DFT results

| Crystal | Case | Functional | Remark | Result |
|---|---|---|---|---|
| clean Pt(111) | reaction RuCp2 → Ru(C5H5)* + C5H5* (RuCp2 = bis(cyclopentadienyl)ruthenium), slab cell with a surface area of 1.07 nm² | r2SCAN+rVV10 | its electronic state is in doubt | Ru-C distance at the transition state (a bond that the reaction breaks, shortest of 5) 2.46 Å; Ru-C distance at the transition state (a bond that the reaction breaks, longest of 5) 4.67 Å; lower bound on the transition state's imaginary frequency 200 cm-1 |
| bare Mo(110) | reaction Ru(dmbd)(CO)3 → Ru(dmbd)(CO)2* + CO* (dissociative adsorption; dmbd = 2,3-dimethylbutadiene), 1.12 nm² cell | r2SCAN+rVV10 | - | Ru-C distance at the transition state (a bond that the reaction breaks) 2.82 Å; lower bound on the transition state's imaginary frequency 46 cm-1 |
| clean Co(0001) | reaction Ru(tmm)(CO)3 → Ru(tmm)(CO)2* + CO* (Ru(tmm)(CO)3 = tricarbonyl(trimethylenemethane)ruthenium), slab cell with a surface area of 0.84 nm² | r2SCAN+rVV10 | - | Ru-C distance at the transition state (a bond that the reaction breaks) 2.50 Å; lower bound on the transition state's imaginary frequency 218 cm-1 |
| bare Cu(111) | reaction RuCp2 → Ru(C5H5)* + C5H5* (RuCp2 = bis(cyclopentadienyl)ruthenium), 0.88 nm² cell | r2SCAN+rVV10 | the saddle may be that of another motion | Ru-C distance at the transition state (a bond that the reaction breaks, shortest of 5) 2.18 Å; Ru-C distance at the transition state (a bond that the reaction breaks, longest of 5) 3.94 Å; lower bound on the transition state's imaginary frequency 70 cm-1 |
| bare Ru(0001) | reaction Ru(acac)2(CO)2 → Ru(acac)2(CO)* + CO* (Ru(acac)2(CO)2 = bis(acetylacetonato)dicarbonylruthenium), 1.57 nm² cell | r2SCAN+rVV10 | - | Ru-C distance at the transition state (a bond that the reaction breaks) 2.91 Å; lower bound on the transition state's imaginary frequency 81 cm-1 |